RbHS in Cmcm, (100)-oriented surface, slab thickness = 12.2 Å / r²SCAN+D4 / ionization energy 4.50 eV
TaSn2PtSe8 in P3m1, Ga substituting for Sn (site 2 of 2), 12.5% Ga / rev-vdW-DF2 / average DOS within approximately ±0.4 eV of the Fermi level 0.342 states/eV per atom
Cd2ZnSeTe2 in I-4m2 / GGA-PBEsol / formation energy per atom -0.43 eV per atom
Ag3AuSn4Sb4 in P-43m / GGA-PBEsol / transverse wave speed c<sub>T</sub> in a polycrystalline solid 0.778 km/s / elastic Debye temperature θ<sub>D</sub> 89.85 K
Nb<sub>7</sub>Mn<sub>6</sub> in R-3m, (10-11)-oriented surface, slab thickness = 4.2 Å / GGA-PBEsol / net magnetization 0.56 μB per atom
omega-Ti, substitutional aluminum dopant (AlTi) (14-fold site), substituted fraction x = 1/36 / r2SCAN meta-GGA / average DOS within approximately ±0.4 eV of the Fermi level 0.989 states/eV per atom
Ca2AsH in Cmcm, neutral As vacancy, 32-atom cell / GAM / total magnetic moment per cell 1.001 μB / largest single-site spin moment (m<sub>max</sub>) 0.047 μB
GaAlPSb in Cm, (010)-oriented surface, slab thickness = 10.2 Å / GGA-PBEsol / ionization energy 4.85 eV
Ba<sub>2</sub>CaFeO<sub>6</sub> in Fm-3m, (110)-oriented surface, slab thickness = 5.8 Å / r2SCAN meta-GGA / average DOS within approximately ±0.2 eV of the Fermi level 0.504 states/eV per atom / degree of spin polarisation around E<sub>F</sub> 12.72 % / largest single-site spin moment (m<sub>max</sub>) 1.990 μB
Ba<sub>2</sub>Ga<sub>2</sub>SnGeSb<sub>6</sub> in Pm / r2SCAN meta-GGA / average distance from Sn to its 6 nearest neighbors 3.195 Å / average distance from Ge to its 6 nearest neighbors 3.107 Å
BaTiPt in P4/nmm, silver atom occupying a platinum lattice site (AgPt), substituted fraction x = 1/8 / r2SCAN meta-GGA / lattice parameter a 4.586 Å / lattice constant c 7.619 Å / average nearest-neighbor distance at the 4-coordinate dopant site 2.740 Å / ΔV<sub>atom</sub>/V<sub>atom</sub> 0.841 %
MgAg<sub>3</sub>ZnGa in P2<sub>1</sub>/m, (100)-oriented surface, slab thickness = 14.8 Å / GGA-PBEsol / work function φ 4.13 eV